Computed values

Calculations on NbTiSi$_4$ (C2/m, #12) with PET-OMAD-S (machine-learned potential) (remark: without LO-TO splitting) yield a highest zone-center phonon frequency of 462 cm⁻¹.
With MACE-MPA-0 (machine-learned potential), we obtain for In4PAs3 (R-3m) (remark: without LO-TO splitting) a highest zone-center phonon frequency of 185 cm⁻¹.
With MACE-MPA-0 (machine-learned potential), we obtain for Ir8Co (I4/mmm) (remark: without LO-TO splitting) a highest zone-center phonon frequency of 189 cm⁻¹.
Calculations on CuScY (P4/nmm, #129) with PBEsol (remark: without LO-TO splitting) yield a highest zone-center phonon frequency of 257 cm⁻¹.